Simulation summary

According to MVS, the (100) surface of Pb3Sn2Se2Te3 (C2/m) (12.8 Å film) has an electron affinity χ of 3.82 eV.
At the GGA-PBEsol level, the (10-11) surface of MnNaCl3 (#148) (t_film = 10.8 Å) shows an electron affinity χ of 3.37 eV.
At the r²SCAN+D3(BJ) level, a two-dimensional crystal of Te2As2S (#2) (layer number N = 1) shows an electron affinity χ of 4.80 eV.
At the vdW-DF-C09 level, the (110) surface of MgBaGe (#198) (t_film = 15.3 Å) shows an electron affinity χ of 1.61 eV.
At the r²SCAN+D3(BJ)-ATM level, a two-dimensional crystal of ordered WSe1.5Te0.5 (#10) (layer number N = 1) (remark: doubtful) shows an electron affinity χ of 3.85 eV.
At the r²SCAN level, the (001) surface of BaAs3 (#14) (t_film = 8.5 Å) shows an electron affinity χ of 3.37 eV.
At the r²SCAN level, the (010) surface of SnSrS2 (#11) (t_film = 4.1 Å) shows an electron affinity χ of 2.40 eV.
At the HSE level, the (100) surface of HgBa2PSb (#11) (t_film = 7.6 Å) shows an electron affinity χ of 2.29 eV.
According to HISS, the (100) surface of Zn6S5Te (#5) (t_film = 17.4 Å) has an electron affinity χ of 3.28 eV.
According to GGA-PBEsol, the (001) surface of CdCa2O3 (#71) (t_film = 15.0 Å) has an electron affinity χ of 1.96 eV.
According to optPBE-vdW, the (100) surface of NbVO5 (P4/nmm) (13.5 Å film) has an electron affinity χ of 5.74 eV.
According to HSE, a (001) film of YAgS2 (about 12 Å thick (on the ordered crystal's own axes), with Se for the outermost S) has an electron affinity χ of 3.45 eV.
According to GGA-PBEsol, the (010) surface of ZnCdMgTe3 (#44) (t_film = 11.2 Å) has an electron affinity χ of 3.66 eV.
According to r²SCAN+D3(BJ), the (100) surface of Ag2ThBa2Se5 (#12) (t_film = 6.3 Å) has an electron affinity χ of 2.98 eV.
According to vdW-DF3-opt2, the (100) surface of Cd2HgS2Se (Cmc21) (12.6 Å film) has an electron affinity χ of 4.94 eV.
At the GGA-PBEsol level, the (010) surface of Zr2N2O (#12) (t_film = 8.5 Å) shows an electron affinity χ of 3.32 eV.
According to BEEF-vdW, the (010) surface of YNbO4 (P2/c) (16.2 Å film) has an electron affinity χ of 4.14 eV.
According to LDA, a two-dimensional crystal of Ga6Te3SeS2 (#8) (layer count 2) (remark: doubtful) has an electron affinity χ of 3.99 eV.
At the r²SCAN+SOC level, the (010) surface of Ga4N3As (#8) (t_film = 8.4 Å) shows an electron affinity χ of 4.24 eV.
According to rev-vdW-DF2, the (11-20) surface of Sn2Ge3SeTe4 (R3m) (8.5 Å film) has an electron affinity χ of 4.18 eV.
According to HISS+SOC, the (11-20) surface of AuMgP (#156) (t_film = 4.1 Å) (remark: doubtful: this k-mesh is coarse for a metal) has an electron affinity χ of 3.96 eV.
At the HSE06+D3 level, a sheet of Sb2S2Te (R-3m) (2 layers) shows an electron affinity χ of 4.74 eV.
At the HSE03 level, the (100) surface of Ag2GaBO4 (I-4) (4.8 Å film) shows an electron affinity χ of 3.33 eV.
At the r²SCAN level, the (101) surface of t-NbLaO4 (t_film = 9.7 Å) shows an electron affinity χ of 0.95 eV.
According to r²SCAN+D3(BJ), a two-dimensional crystal of Pd2Se3 (#63) (layer number N = 1) has an electron affinity χ of 4.37 eV.
According to PBE0@PBE, the (110) surface of HfSiO4 (I41/amd) (4.6 Å film) has an electron affinity χ of 2.93 eV.
According to MS0, the (010) surface of ordered Mg0.5Cd0.5O (#59) (t_film = 4.5 Å) has an electron affinity χ of 3.33 eV.
At the r²SCAN+D3(BJ) level, the (100) surface of CaNaClBr2 (#63) (t_film = 4.1 Å) shows an electron affinity χ of 2.41 eV.
At the r²SCAN level, a two-dimensional crystal of Al2B4N5P (#146) (layer count 2) (remark: doubtful) shows an electron affinity χ of 4.15 eV.
At the TASK level, the (10-10) surface of InBiSe2 (R-3m) (11.0 Å film) shows an electron affinity χ of 3.50 eV.
Measurements on CdTe (zinc blende, F-43m) find an electron affinity of 4.28 eV (300 K). According to HSE, the (001) surface of CdTe (#62) (t_film = 15.3 Å) has an electron affinity χ of 3.83 eV.
At the HSE level, Se-site Cl in a sheet of TeSe2 (1 in every 24 substituted) (remark: doubtful) shows an electron affinity χ of 4.72 eV.